orthorhombic CaLaPdZn in Amm2, orthorhombic / r2SCAN meta-GGA / absolute value of the nuclear quadrupole coupling constant of lanthanum: 15.1 MHz / highest-frequency La NQR line: 3.02 MHz / EFG tensor eigenvalue Vzz for Pd: 10.2 ×10²¹ V/m² / EFG asymmetry parameter η at the Pd site: 0.95 / absolute value of the nuclear quadrupole coupling constant of palladium: 163 MHz / highest-frequency Pd NQR line: 43.5 MHz
orthorhombic ScTaIr2Sb2 in Pmn2_1, orthorhombic / r2SCAN meta-GGA / absolute value of the nuclear quadrupole coupling constant of tantalum: 213 MHz / highest-frequency Ta NQR line: 42.6 MHz
tetragonal Ac2CuAlO6 in P4/mmm, tetragonal / r2SCAN meta-GGA / absolute value of the nuclear quadrupole coupling constant of aluminum: 0.933 MHz / highest-frequency Al NQR line: 0.280 MHz / EFG tensor eigenvalue Vzz for Ac: 0.073 ×10²¹ V/m² / EFG asymmetry parameter η at the Ac site: 0.00
CaMgNi in Pnma / r2SCAN meta-GGA / absolute value of the nuclear quadrupole coupling constant of magnesium: 1.95 MHz / highest-frequency Mg NQR line: 0.578 MHz / EFG tensor eigenvalue Vzz for Ni: -1.20 ×10²¹ V/m² / EFG asymmetry parameter η at the Ni site: 0.36 / absolute value of the nuclear quadrupole coupling constant of nickel: 4.70 MHz / highest-frequency Ni NQR line: 2.40 MHz
trigonal HfZr2Mn8Al in P3m1, trigonal / r2SCAN meta-GGA / absolute value of the nuclear quadrupole coupling constant of aluminum: 3.88 MHz / highest-frequency Al NQR line: 1.06 MHz
Tl2AgCuCl6 in I4/mmm / r2SCAN+U+rVV10 / absolute value of the nuclear quadrupole coupling constant of copper: 41.8 MHz / highest-frequency Cu NQR line: 21.0 MHz
tetragonal Pt9CuSb2 in P4/mmm, tetragonal / r2SCAN meta-GGA / absolute value of the nuclear quadrupole coupling constant of antimony: 10.5 MHz / highest-frequency Sb NQR line: 3.15 MHz
rhombohedral Pt3InB in R-3m, rhombohedral / r2SCAN meta-GGA / absolute value of the nuclear quadrupole coupling constant of boron: 0.701 MHz / highest-frequency B NQR line: 0.351 MHz